Computed values

harmonic transition-state theory on r²SCAN+rVV10//rev-vdW-DF2 predicts that *CH3CO + *O → *CH2CO + *OH on Ir(111) (remark: the same calculation in rev-vdW-DF2 missed its lab check on barriers; the barrier may be too low, as DFT didn't follow the whole path) has a log10 of the forward rate constant in s⁻¹ (200 °C, per site at unit coverages) of -0.8, a log10 of the forward rate constant in s⁻¹ (300 °C, per site at unit coverages) of 1.4, a log10 of the forward rate constant in s⁻¹ (400 °C, per site at unit coverages) of 2.9 and a log10 of the backward rate constant in s⁻¹ (300 °C, per site at unit coverages) of 5.7.

harmonic transition-state theory on rev-vdW-DF2 gives SiHBr* → SiBr* + H* on Mo(321) (remark: this method missed its lab check on barriers; the path may rise further; only an estimate, as no saddle converged) a log10 of the forward rate constant in s⁻¹ (200 °C) of 9.7, a log10 of the forward rate constant in s⁻¹ (300 °C) of 10.4, a log10 of the forward rate constant in s⁻¹ (400 °C) of 10.8 and a log10 of the backward rate constant in s⁻¹ (300 °C, per site at unit coverages) of 13.1.

harmonic transition-state theory on RPBE//rev-vdW-DF2 predicts that the reaction Ta(CO)4* → Ta(CO)3* + CO* on N-terminated ε-TaN(10-11) has a log10 of the forward rate constant in s⁻¹ (200 °C) of 7.4, a log10 of the forward rate constant in s⁻¹ (300 °C) of 8.2, a log10 of the forward rate constant in s⁻¹ (400 °C) of 8.8 and a log10 of the backward rate constant in s⁻¹ (300 °C, per site at unit coverages) of 8.1.

harmonic transition-state theory on optB88-vdW//rev-vdW-DF2 predicts that CH3C(C)CHCC* → CH3C(C)CHC* + C* on O-precovered Ru(0001) (11.8 O/nm²) (lateral cell area: 1.02 nm²) (remark: the same calculation in rev-vdW-DF2 missed its lab check on clean surfaces' barriers) has a log10 of the forward rate constant in s⁻¹ (200 °C) of -7.0, a log10 of the forward rate constant in s⁻¹ (300 °C) of -3.5, a log10 of the forward rate constant in s⁻¹ (400 °C) of -1.1 and a log10 of the backward rate constant in s⁻¹ (300 °C, per site at unit coverages) of 3.6.

harmonic transition-state theory on RPBE//rev-vdW-DF2 predicts that the reaction CH2NH2* → CH2NH* + H* on Si-terminated TaSi2(10-12) has a log10 of the forward rate constant in s⁻¹ (200 °C) of 1.1, a log10 of the forward rate constant in s⁻¹ (300 °C) of 3.2 and a log10 of the forward rate constant in s⁻¹ (400 °C) of 4.7.

harmonic transition-state theory on r²SCAN+rVV10//rev-vdW-DF2 gives the reaction SiH4* → SiH3* + H* on Si-terminated MnP-type RhSi(011) (axes b < a < c) (remark: the same calculation in rev-vdW-DF2 missed its lab check on barriers) a log10 of the forward rate constant in s⁻¹ (200 °C) of 11.8, a log10 of the forward rate constant in s⁻¹ (300 °C) of 12.0, a log10 of the forward rate constant in s⁻¹ (400 °C) of 12.2, a log10 of the backward rate constant in s⁻¹ (300 °C, per site at unit coverages) of 2.9 and a log10 of the reaction probability per collision from the gas (300 °C) of 0.0.

harmonic transition-state theory on rev-vdW-DF2 predicts that the reaction Co(NO)* → Co* + NO* on Al/Co-terminated CoAl(110) (remark: this method missed its lab check on barriers; the saddle has no imaginary mode on a rigid slab; an earlier saddle may be higher) has a log10 of the forward rate constant in s⁻¹ (200 °C) of 9.4, a log10 of the forward rate constant in s⁻¹ (300 °C) of 9.9 and a log10 of the forward rate constant in s⁻¹ (400 °C) of 10.2.

harmonic transition-state theory on RPBE//rev-vdW-DF2 predicts that the reaction Rh(hfac)* → Rh* + hfac* on Rh(111) (hfac: hexafluoroacetylacetonate) has a log10 of the forward rate constant in s⁻¹ (200 °C) of 6.4, a log10 of the forward rate constant in s⁻¹ (300 °C) of 7.4, a log10 of the forward rate constant in s⁻¹ (400 °C) of 8.1 and a log10 of the backward rate constant in s⁻¹ (300 °C, per site at unit coverages) of 9.6.

harmonic transition-state theory on r²SCAN+rVV10//rev-vdW-DF2 predicts that the reaction Cu(hfac)(cod)* → Cu(CF3C(O)CC(CF3)O)(cod)* + H* on Cu(111) (cod: 1,5-cyclooctadiene, hfac: hexafluoroacetylacetonate) (remark: the same calculation in rev-vdW-DF2 missed its lab check on barriers; only an estimate, as no saddle converged) has a log10 of the forward rate constant in s⁻¹ (200 °C) of 5.8, a log10 of the forward rate constant in s⁻¹ (300 °C) of 7.0, a log10 of the forward rate constant in s⁻¹ (400 °C) of 8.0, a log10 of the backward rate constant in s⁻¹ (300 °C, per site at unit coverages) of 5.9 and a log10 of the reaction probability per collision from the gas (300 °C) of 0.0.

harmonic transition-state theory on optB88-vdW//rev-vdW-DF2 gives RuH2(PF3)4* → RuH2(PF3)3* + PF3* on Ru/Si-terminated RuSi(110) with the CsCl structure (remark: the same calculation in rev-vdW-DF2 missed its lab check on barriers) a log10 of the forward rate constant in s⁻¹ (200 °C) of 11.3, a log10 of the forward rate constant in s⁻¹ (300 °C) of 11.7, a log10 of the forward rate constant in s⁻¹ (400 °C) of 11.9, a log10 of the backward rate constant in s⁻¹ (300 °C, per site at unit coverages) of -6.9 and a log10 of the reaction probability per collision from the gas (300 °C) of 0.0.

harmonic transition-state theory on RPBE//rev-vdW-DF2 gives the reaction Ir(CH3C(O)CHC(CH2)O)(acac)* → Ir(acac)* + CH3C(O)CHC(CH2)O* on Al/Ir-terminated IrAl(110) (acac: acetylacetonate) (remark: the barrier may be far too high, as the path may not begin at the reactant's lowest pose; DFT didn't follow the whole path) a log10 of the forward rate constant in s⁻¹ (200 °C) of -4.6, a log10 of the forward rate constant in s⁻¹ (300 °C) of -1.5, a log10 of the forward rate constant in s⁻¹ (400 °C) of 0.7 and a log10 of the backward rate constant in s⁻¹ (300 °C, per site at unit coverages) of 0.6.

harmonic transition-state theory on optB88-vdW//rev-vdW-DF2 predicts that Mo(NH3)F3* dissociation to Mo(NH2)F3* and H* on the Mo/N termination of β-Mo2N(001) (remark: the same calculation in rev-vdW-DF2 missed its lab check on barriers) has a log10 of the forward rate constant in s⁻¹ (200 °C) of 5.8, a log10 of the forward rate constant in s⁻¹ (300 °C) of 6.8, a log10 of the forward rate constant in s⁻¹ (400 °C) of 7.5 and a log10 of the backward rate constant in s⁻¹ (300 °C, per site at unit coverages) of -1.6.

harmonic transition-state theory on RPBE//rev-vdW-DF2 gives the elementary step *Al(acac)Cl → *Al(acac) + *Cl on the Al/Rh termination of RhAl(110) (acac: acetylacetonate) a log10 of the forward rate constant in s⁻¹ (200 °C) of 13.0, a log10 of the forward rate constant in s⁻¹ (300 °C) of 13.1, a log10 of the forward rate constant in s⁻¹ (400 °C) of 13.1 and a log10 of the backward rate constant in s⁻¹ (300 °C, per site at unit coverages) of 5.0.

harmonic transition-state theory on optB88-vdW//rev-vdW-DF2 gives BCl3* → BCl2* + Cl* on Co(0001) (remark: the same calculation in rev-vdW-DF2 missed its lab check on barriers) a log10 of the forward rate constant in s⁻¹ (200 °C) of 12.1, a log10 of the forward rate constant in s⁻¹ (300 °C) of 12.2, a log10 of the forward rate constant in s⁻¹ (400 °C) of 12.3, a log10 of the backward rate constant in s⁻¹ (300 °C, per site at unit coverages) of 7.1 and a log10 of the reaction probability per collision from the gas (300 °C) of 0.0.

harmonic transition-state theory on RPBE//rev-vdW-DF2 predicts that the reaction Cu(C2H5)* + H* → Cu* + C2H6* on Al-terminated θ-CuAl2(001) (remark: a lower minimum lies just before the saddle) has a log10 of the forward rate constant in s⁻¹ (200 °C, per site at unit coverages) of 5.1, a log10 of the forward rate constant in s⁻¹ (300 °C, per site at unit coverages) of 6.4 and a log10 of the forward rate constant in s⁻¹ (400 °C, per site at unit coverages) of 7.3.

harmonic transition-state theory on r²SCAN+rVV10//rev-vdW-DF2 gives the reaction Ti(N(CH3)2)3* → Ti(N(CH3)2)2* + N(CH3)2* on N/Ti-terminated TiN(100) (remark: the same calculation in rev-vdW-DF2 missed its lab check on barriers) a log10 of the forward rate constant in s⁻¹ (200 °C) of -3.3, a log10 of the forward rate constant in s⁻¹ (300 °C) of -0.3, a log10 of the forward rate constant in s⁻¹ (400 °C) of 1.7 and a log10 of the backward rate constant in s⁻¹ (300 °C, per site at unit coverages) of 3.9.

harmonic transition-state theory on optB88-vdW//rev-vdW-DF2 gives the reaction SiF3N(CH3)2* → N(CH3)2* + SiF3* on Si-terminated PtSi(011) (axes b < a < c) (remark: the same calculation in rev-vdW-DF2 missed its lab check on barriers) a log10 of the forward rate constant in s⁻¹ (200 °C) of 8.7, a log10 of the forward rate constant in s⁻¹ (300 °C) of 9.3, a log10 of the forward rate constant in s⁻¹ (400 °C) of 9.7, a log10 of the backward rate constant in s⁻¹ (300 °C, per site at unit coverages) of 0.2 and a log10 of the reaction probability per collision from the gas (300 °C) of -1.8.

harmonic transition-state theory on r²SCAN+rVV10//rev-vdW-DF2 predicts that the reaction SiCl2F* → SiCl2* + F* on Ni/Si-terminated NiSi(111) (remark: the same calculation in rev-vdW-DF2 missed its lab check on barriers) has a log10 of the forward rate constant in s⁻¹ (200 °C) of 5.8, a log10 of the forward rate constant in s⁻¹ (300 °C) of 7.0, a log10 of the forward rate constant in s⁻¹ (400 °C) of 7.8 and a log10 of the backward rate constant in s⁻¹ (300 °C, per site at unit coverages) of 2.3.

harmonic transition-state theory on RPBE//rev-vdW-DF2 predicts that the decomposition AlH(CH3)Cl* → Al(CH3)Cl* + H* over Al-terminated γ-TiAl(110) has a log10 of the forward rate constant in s⁻¹ (200 °C) of 12.5, a log10 of the forward rate constant in s⁻¹ (300 °C) of 12.7, a log10 of the forward rate constant in s⁻¹ (400 °C) of 12.8, a log10 of the backward rate constant in s⁻¹ (300 °C, per site at unit coverages) of 8.7 and a log10 of the reaction probability per collision from the gas (300 °C) of 0.0.